Computed values

Within HSE06 ΔSCF on r2SCAN+rVV10 geometries, a surface Si atom (bonded to H and 2 Si, and to In of the adsorbate; 0.1 Å above the adsorbate-free surface's top heavy atom) beside reacted InCl3 (inserted into a surface Si-Si bond) on hydrogen-passivated Si(100)-2×1 surface with a single H on every dimer atom (θ = 0.85 nm⁻²) (remark: its lab check passed, but had no case like this; other products may be lower) is found to have a Si 2p3/2 BE (vs. E_vac of the adsorbate-free surface, one-point calibration to experiment) of 104.09 eV and a Si 2p3/2 BE shift from the substrate signal of 0.17 eV.
Within HSE06 ΔSCF on r2SCAN+rVV10 geometries, a Si atom (in SiH3; bonded to 3 H, and to O of the surface) of the adsorbed product of the step O-H* + Si2H6 → O-SiH3* + SiH4 on silanol-terminated SiO2 (α-cristobalite, (101) face) with 4.9 single ≡Si–OH sites per nm² (θ = 0.61 nm⁻²) (remark: its lab check passed, but had no case like this; the product may have lower forms) is found to have a Si 2p3/2 BE (vs. E_vac of the adsorbate-free surface, one-point calibration to experiment) of 107.42 eV and a Si 2p3/2 BE shift from the substrate signal of -1.27 eV.